Computed values

PBEsol ΔSCF on r2SCAN+rVV10 geometries predicts that a surface Ru atom (bonded to H, 6 Al and 4 Ru, and to C of the adsorbate; 0.1 Å above the adsorbate-free surface's top heavy atom; one of 2 alike) beside intact adsorbed MgCp2 on clean RuAl(110) surface (1.00 nm⁻² coverage) (remark: its lab check passed, but had no case like this; partly dissociated, with a bond stretched by over 18%; at best metastable, as a reacted form is lower) has a Ru 3d5/2 core-level shift with respect to the substrate line of 0.02 eV.